[DFT-HSE06] hexagonal La2O3, cobalt-on-lanthanum substitution, charge +1, spin 5/2, about C3v symmetry, nucleus: Co with 4 O at 1.79 to 1.84 Å, part of the defect and with the most spin (remark: transition-metal guests' couplings missed their lab check; the orbital term is left out, and may be large): principal component of A(⁵⁹Co) with the smallest absolute value = -141 MHz, ⁵⁹Co principal A value (middle by magnitude) = -141 MHz, ⁵⁹Co principal hyperfine coupling constant of largest magnitude = -149 MHz, core-polarisation part of A_iso(⁵⁹Co) = -161 MHz